Computed values

Crystal; Case; Functional; WBI of the Ti-F bond; Lowest Ti–OH Wiberg bond index; Largest Wiberg index between titanium and any coordinated OH⁻; Lowest Ti–OH2 Wiberg bond index; Greatest Ti–O_w Wiberg index among the water ligands
[TiF(OH)₃(H₂O)₂](aq); singlet with a distorted octahedral ligand arrangement; ωB97M-V/SMD//B3LYP-D4 with no outer waters; 0.64; 0.83; 0.99; 0.19; 0.24